Calculations on an ε-ZnO2H2 (001)/tetragonal SrWO4 (101) junction with r2SCAN+rVV10 yield an ideal work of separation of 0.83 J/m2, a smallest cross-interface atomic separation of 1.97 angstrom and an interface dipole potential step ΔV of 2.03 eV.

With r2SCAN+rVV10, we obtain for a cubic InAs (110)/cubic AlAs (100) junction an ideal work of separation of 1.07 J/m2, a smallest cross-interface atomic separation of 2.42 angstrom and an interface dipole potential step ΔV of -0.93 eV.

With r2SCAN+rVV10, we obtain for a rhombohedral RbHoSe2 (0001)/monoclinic Sc2Si2O7 (010) junction an ideal work of separation of 0.65 J/m2, a smallest cross-interface atomic separation of 2.77 angstrom and an interface dipole potential step ΔV of -1.95 eV.

Calculations on a hexagonal CdSe (0001)B/cubic GaSb (111)A junction with r2SCAN+rVV10 yield an ideal work of separation of 1.23 J/m2, a smallest cross-interface atomic separation of 2.52 angstrom and an interface dipole potential step ΔV of -0.12 eV.

With r2SCAN+rVV10, we obtain for a chalcopyrite MgGeP2 (100)/cubic ZnS (110) junction an ideal work of separation of 0.63 J/m2, a smallest cross-interface atomic separation of 2.12 angstrom and an interface dipole potential step ΔV of -0.16 eV.

With r2SCAN+rVV10, we obtain for a zinc-blende ZnTe (100)/tetragonal MgSiAs2 (101) junction an ideal work of separation of 0.94 J/m2, a smallest cross-interface atomic separation of 2.38 angstrom and an interface dipole potential step ΔV of -0.14 eV.

With r2SCAN+rVV10, we obtain for P63/mmc AlTi4N3(0001) on P-3m1 Ge2Sb2Te5(0001) (remark: this method failed a lab check: work of separation) an ideal work of separation of 1.97 J/m2.

Calculations on a monoclinic HfTe3 (10-1)/tetragonal CuGaSe2 (110) junction with r2SCAN+rVV10 (remark: this method failed a lab check: work of separation) yield an ideal work of separation of 0.51 J/m2.